- Sr2ZnPAs in Cmc21, at 4 GPa: DFT-PBEsol mean atomic volume 24 Å³ per atom
- CaZnTi4O8 in No. 38: DFT-r2SCAN formation energy from the elements -2.9 eV/atom
- BaSnBi2 in Cmcm: DFT-PBEsol mean atomic volume 34 Å³ per atom
- Sc3RhCo2 in No. 139, ordered I4/mmm structure with 67% unlike-atom pairs: rMS-RPBEl (remark: doubtful: it includes the strain energy of another functional's geometry) formation energy from the elements -0.5 eV/atom
- Co2PtNi in No. 51: EAM (force field) (remark: without LO-TO splitting) highest Γ-point phonon frequency 291 cm^-1
- TaCu4Al3 in No. 123: DFT-r2SCAN (remark: doubtful) ρ_calc 8.058 g/cm³, mean nearest-neighbor separation 2.549 Å, unit-cell parameter a 2.894 Å, average distance from the Cu site to its 14 nearest neighbors 2.762 Å
- AgGaOS in No. 14: DFT-r2SCAN average electron effective mass 0.31 m_0
- sulfurous anhydride (SO2) in No. 141: DFT (LDA) (remark: doubtful: it includes the strain energy of another functional's geometry) formation energy from the elements -0.4 eV/atom